First-principles data

When tetragonal O2 Ru1 (space group P4_2/mnm, tetragonal) is calculated with r2SCAN (remark: run without spin, though r2SCAN would give the crystal moments), the average Bader charge of Ru is 1.82 e and the average Bader charge of O is -0.91 e.